Q: What does HSE06 give for Ti_Pd⁰ (14-fold site) in Pd4Ti3 (R-3, #148) (28-atom cell, Pd-rich) (remark: doubtful: it includes the strain energy of another functional's geometry)?
A: The defect formation energy is 2.95 eV.

Q: What does r²SCAN give for the (110) AgGaSc2 surface (P4/mmm, #123) (7.0 Å film)?
A: The work function φ is 3.72 eV.

Task: estimate the PBEsol result for NiPdPt10 (Cm, #8).
Answer: ρ_calc 19.85 g/cm^3, average nearest-neighbor distance 2.689 Å, a-axis length 5.434 Å, cell length b 9.228 Å, c 7.189 Å and conventional unit-cell parameter β 100.8 deg

Q: What does PBEsol+D3 give for the (11-20) surface of In4NP3 (P3m1) (10.0 Å film)?
A: The calculated VBM–CBM gap is 0.59 eV.

Q: What does HISS give for Ca2CuZn4Ge3 (P-4m2)?
A: The average DOS within approximately ±0.4 eV of the Fermi level is 0.209 states/eV per atom.

Task: estimate the PBEsol result for Vac_P⁰ (next to 6 Co and 3 Sc) in CoPSc (P31m, #157) (27-atom cell, from the pure elements).
Answer: defect formation energy 3.09 eV

Task: estimate the PBEsol result for the (001) surface of BaPtAl2 (Cmcm) (7.3 Å film).
Answer: E_surf 1.08 J/m2

Task: estimate the r²SCAN result for S3Se2Te2Zn7 (Imm2, #44).
Answer: enthalpy of formation -0.78 eV/atom

Task: estimate the r²SCAN result for Hg2Se3TeZn2 (P-4m2, #115).
Answer: a-axis length 4.238 Å and c 12.14 Å

Task: estimate the r2SCAN+D3(BJ) result for Va_V⁰ in PS4V (P-1, #2) (36-atom cell, from the pure elements) (remark: doubtful: it includes the strain energy of another functional's geometry).
Answer: defect formation energy 6.55 eV

Task: estimate the HSE06 result for the (010) C54 Al2Ru surface (12.0 Å film) (remark: doubtful).
Answer: work function φ 4.81 eV

Q: What does TM give for a (10-11) surface slab of Co2Ni2Pt (about 9 Å thick (on the ordered crystal's own axes), with Pd for the outermost Co)?
A: The work function φ is 4.94 eV.